Sc$_{2}$MoN$_{4}$ (Fddd) / r2SCAN / hole eff. mass (directional harmonic avg.): 0.913 m0